- NiAl (Pm-3m), vacancy-mediated Sb diffusion, from substitutional Sb on the Ni sublattice plus an Ni vacancy, the most stable pair having Sb on an Al site: optB86b-vdW on r2SCAN geometries (remark: not checked against measurements; may not be converged with the cell's size; the host rearranges differently round the pair and the lone vacancy) solute–vacancy binding enthalpy at 0 K (positive when the pair is bound) 0.59 eV
- Ni2Al3 (P-3m1), vacancy-mediated Ti diffusion, Al-site substitutional–vacancy pair, vacancy also on the Al site: r²SCAN (remark: not checked against measurements) solute–vacancy binding enthalpy at 0 K (positive when the pair is bound) 0.18 eV
- Ru2Al3 (I4/mmm), Cr migration by the vacancy mechanism, on Al's site, paired with a vacancy of Al: optB86b-vdW on r2SCAN geometries (remark: not checked against measurements) solute–vacancy binding enthalpy at 0 K (positive when the pair is bound) 0.27 eV
- ZrC (Fm-3m), Ni migration by the vacancy mechanism, on Zr's site, paired with a vacancy of Zr: r²SCAN (remark: not checked against measurements) solute–vacancy binding enthalpy at 0 K (positive when the pair is bound) 2.71 eV
- RhAl (Pm-3m), vacancy-mediated Na diffusion, Al-site substitutional–vacancy pair, vacancy also on the Al site: optB86b-vdW on r2SCAN geometries (remark: not checked against measurements) solute–vacancy binding enthalpy at 0 K (positive when the pair is bound) -0.17 eV
- ZrSi2 (Cmcm), Rh migration by the vacancy mechanism, on Si's site, paired with a vacancy of Si, axes c < a < b: PBEsol on r2SCAN geometries (remark: not checked against measurements) solute–vacancy binding enthalpy at 0 K (positive when the pair is bound) -0.24 eV
- Ti (P63/mmc), Ru migration by the vacancy mechanism, on Ti's site, paired with a vacancy of Ti: RPBE on r2SCAN geometries (remark: not checked against measurements) solute–vacancy binding enthalpy at 0 K (positive when the pair is bound) 0.21 eV
- Ni3Si (Pm-3m), Nb migration by the vacancy mechanism, on Ni's site, paired with a vacancy of Ni: optB86b-vdW on r2SCAN geometries (remark: not checked against measurements) solute–vacancy binding enthalpy at 0 K (positive when the pair is bound) 0.36 eV
- NbSi2 (P6222), K migration by the vacancy mechanism, on Si's site, paired with a vacancy of Si: RPBE on r2SCAN geometries (remark: not checked against measurements) solute–vacancy binding enthalpy at 0 K (positive when the pair is bound) 1.95 eV
- V2N (P-31m), vacancy-mediated Pd diffusion, V-site substitutional–vacancy pair, vacancy also on the V site: PBEsol on r2SCAN geometries (remark: not checked against measurements) solute–vacancy binding enthalpy at 0 K (positive when the pair is bound) 0.46 eV
- RuSi (Pm-3m), vacancy-mediated W diffusion, Ru-site substitutional–vacancy pair, vacancy also on the Ru site: RPBE on r2SCAN geometries (remark: not checked against measurements; may not be converged with the cell's size) solute–vacancy binding enthalpy at 0 K (positive when the pair is bound) -0.14 eV
- HfC (Fm-3m), vacancy-mediated Ag diffusion, C-site substitutional–vacancy pair, vacancy also on the C site: optB86b-vdW on r2SCAN geometries (remark: not checked against measurements) solute–vacancy binding enthalpy at 0 K (positive when the pair is bound) 0.16 eV
- CoSi2 (Fm-3m), vacancy-mediated Ca diffusion, Si-site substitutional–vacancy pair, vacancy also on the Si site: RPBE on r2SCAN geometries (remark: not checked against measurements; the host rearranges differently round the pair and the lone vacancy) solute–vacancy binding enthalpy at 0 K (positive when the pair is bound) 2.88 eV
- Ta2C (P-3m1), vacancy-mediated Be diffusion, Ta-site substitutional–vacancy pair, vacancy also on the Ta site: r²SCAN (remark: not checked against measurements) solute–vacancy binding enthalpy at 0 K (positive when the pair is bound) 0.97 eV
- MoP (P-6m2), vacancy-mediated Re diffusion, Mo-site substitutional–vacancy pair, vacancy also on the Mo site: r²SCAN (remark: not checked against measurements) solute–vacancy binding enthalpy at 0 K (positive when the pair is bound) 0.12 eV
- RuTi (Pm-3m), Li migration by the vacancy mechanism, on Ti's site, paired with a vacancy of Ti: PBEsol on r2SCAN geometries (remark: not checked against measurements; may not be converged with the cell's size) solute–vacancy binding enthalpy at 0 K (positive when the pair is bound) -0.54 eV